| compound | symmetry | case | theory | remark | result |
|---|---|---|---|---|---|
| C12H10Cl2CdN2O4 | P-1 | - | PBEsol | doubtful: it includes the strain energy of another functional's geometry | formation energy from the elements -0.42 eV per atom |
| AgNb5 | Cmmm, orthorhombic | uniaxial strain ∥ [001]: +1.6% | r2SCAN | - | d_max from Ag to its first coordination shell 3.425 Å; mean lateral strain ε_lat -0.594 % |